gas-phase dissociation InMe2(dmp)⁻ (rearranged) → InMe(dmp)⁻ + CH3, dmp: 3-dimethylaminopropyl; ωB97M-V//ωB97X-D3(BJ) (remark: not checked against measurements; the ion is at best metastable; a dipole-bound anion wouldn't show in this basis); dissociation energy at 0 K 1.59 eV
the gas-phase dissociation RuO(OH)2⁺ → Ru(OH)2 + O⁺; ωB97M-V//ωB97X-D3(BJ) (remark: not checked against measurements); dissociation energy at 0 K 8.96 eV
gas-phase reaction MoH2Cl⁻ → MoH2 + Cl⁻; ωB97M-V//ωB97X-D3(BJ) (remark: not checked against measurements); dissociation energy at 0 K 2.35 eV
gas-phase dissociation SnMe3(tBu)⁺ → SnMe2(tBu) + CH3⁺; ωB97M-V//ωB97X-D3(BJ) (remark: not checked against measurements); dissociation energy at 0 K 5.14 eV
the gas-phase dissociation CHF2CF2CH2F⁺ → CHF2CF2CH2 + F⁺, parent molecule: 1,1,2,2,3-pentafluoropropane; ωB97M-V//ωB97X-D3(BJ) (remark: not checked against measurements); dissociation energy at 0 K 10.92 eV
the gas-phase dissociation ZrCl3(dmp)⁻ → ZrCl2(dmp)⁻ + Cl, dmp: 3-dimethylaminopropyl; ωB97M-V//ωB97X-D3(BJ) (remark: not checked against measurements); dissociation energy at 0 K 5.37 eV
gas-phase dissociation InMe(NEt2)⁺ → InMe + NEt2⁺ (rearranged); ωB97M-V//ωB97X-D3(BJ) (remark: not checked against measurements); dissociation energy at 0 K 0.45 eV
the gas-phase dissociation BeI⁺ → Be + I⁺; ωB97M-V//ωB97X-D3(BJ) (remark: not checked against measurements); dissociation energy at 0 K 4.34 eV
gas-phase dissociation GaMe2(NH2)⁻ → GaMe(NH2) + CH3⁻; ωB97M-V//ωB97X-D3(BJ) (remark: not checked against measurements; the ion is at best metastable); dissociation energy at 0 K 2.89 eV
gas-phase dissociation AlCl(NEt2)⁻ → AlCl⁻ + NEt2; ωB97M-V//ωB97X-D3(BJ) (remark: not checked against measurements); dissociation energy at 0 K 3.51 eV
gas-phase dissociation FeCpCl(CO)2⁺ → FeCl(CO)2⁺ + Cp; ωB97M-V//ωB97X-D3(BJ) (remark: not checked against measurements); dissociation energy at 0 K 2.72 eV
the gas-phase dissociation GaH2(SMe)⁻ → GaH(SMe) + H⁻; ωB97M-V//ωB97X-D3(BJ) (remark: not checked against measurements); dissociation energy at 0 K 2.97 eV
gas-phase dissociation MoO2Cl2(py)⁺ (rearranged) → MoOCl2(py) + O⁺, py: pyridine; ωB97M-V//ωB97X-D3(BJ) (remark: not checked against measurements; a ground state's spin is unsure); dissociation energy at 0 K 9.83 eV
gas-phase dissociation SnMe3(GeH3)⁻ → SnMe2(GeH3) + CH3⁻; ωB97M-V//ωB97X-D3(BJ) (remark: not checked against measurements; the ion is at best metastable); dissociation energy at 0 K 2.73 eV
gas-phase dissociation GeCl3(OSiMe3)⁻ → GeCl3⁻ + OSiMe3; ωB97M-V//ωB97X-D3(BJ) (remark: not checked against measurements); dissociation energy at 0 K 2.19 eV
the gas-phase dissociation CF3CH2I⁺ → CH2ICF2⁺ + F, parent molecule: 1,1,1-trifluoro-2-iodoethane; ωB97M-V//ωB97X-D3(BJ) (remark: not checked against measurements); dissociation energy at 0 K 3.14 eV
the gas-phase dissociation TiCl2(OtBu)⁺ → TiCl(OtBu) + Cl⁺; ωB97M-V//ωB97X-D3(BJ) (remark: not checked against measurements); dissociation energy at 0 K 9.65 eV
gas-phase dissociation SiH2Me⁻ → SiHMe⁻ + H; ωB97M-V//ωB97X-D3(BJ) (remark: not checked against measurements); dissociation energy at 0 K 3.32 eV
dissociation of gaseous IrF(CO)2⁻ into IrF(CO)⁻ and CO; ωB97M-V//ωB97X-D3(BJ) (remark: not checked against measurements); dissociation energy at 0 K 1.08 eV
the gas-phase dissociation NiI(NH2)⁺ (rearranged) → Ni(NH2)⁺ + I; ωB97M-V//ωB97X-D3(BJ) (remark: not checked against measurements; a ground state's spin is unsure); dissociation energy at 0 K 1.48 eV
gas-phase dissociation LaEtCl2⁺ → LaEtCl⁺ + Cl; ωB97M-V//ωB97X-D3(BJ) (remark: not checked against measurements); dissociation energy at 0 K 3.04 eV
the gas-phase dissociation Mo(MeCp)(CO)2(NO)⁻ → Mo(MeCp)(CO)(NO)⁻ + CO; ωB97M-V//ωB97X-D3(BJ) (remark: not checked against measurements); dissociation energy at 0 K 1.38 eV
the gas-phase dissociation MoBr2(CO)3⁺ → MoBr2(CO)2 + CO⁺; ωB97M-V//ωB97X-D3(BJ) (remark: not checked against measurements); dissociation energy at 0 K 7.03 eV
the gas-phase dissociation Si2H6⁻ → Si2H5⁻ + H; ωB97M-V//ωB97X-D3(BJ) (remark: not checked against measurements; the ion is at best metastable); dissociation energy at 0 K 1.35 eV
breakup of the free negative ion CF3CHF⁻ into C2HF3⁻ and F fragments, parent molecule: 1,2,2,2-tetrafluoroethyl radical; ωB97M-V//ωB97X-D3(BJ) (remark: not checked against measurements); dissociation energy at 0 K 5.01 eV
the gas-phase dissociation BuPO3H2⁻ → CH3CHCH2CH2P(O)(OH)2⁻ (rearranged) + H, parent molecule: butylphosphonic acid; ωB97M-V//ωB97X-D3(BJ) (remark: not checked against measurements; more diffuse functions might bind the anion more; the ion is at best metastable); dissociation energy at 0 K 0.44 eV
dissociation of gaseous MoCl3(NH2)⁻ into MoCl3⁻ and NH2; ωB97M-V//ωB97X-D3(BJ) (remark: not checked against measurements); dissociation energy at 0 K 3.00 eV
gas-phase dissociation TaMeCl4⁻ → TaCl4⁻ + CH3; ωB97M-V//ωB97X-D3(BJ) (remark: not checked against measurements; a ground state's spin is unsure); dissociation energy at 0 K 2.69 eV
gas-phase unimolecular decomposition of the MoOBr3 cation to MoOBr2 + Br⁺; ωB97M-V//ωB97X-D3(BJ) (remark: not checked against measurements); dissociation energy at 0 K 5.67 eV
breakup of the free negative ion IrCl2Br2⁻ into IrCl2Br⁻ and Br fragments; ωB97M-V//ωB97X-D3(BJ) (remark: not checked against measurements; a ground state's spin is unsure); dissociation energy at 0 K 2.73 eV
gas-phase dissociation MoCpH(CO)3⁻ (rearranged) → MoCp(CO)3⁻ + H; ωB97M-V//ωB97X-D3(BJ) (remark: not checked against measurements; far from the other functionals); dissociation energy at 0 K 0.66 eV
the gas-phase dissociation Mo(EtCp)(CO)(NO)⁻ → Mo(EtCp)(CO)⁻ + NO; ωB97M-V//ωB97X-D3(BJ) (remark: not checked against measurements; a ground state's spin is unsure); dissociation energy at 0 K 3.80 eV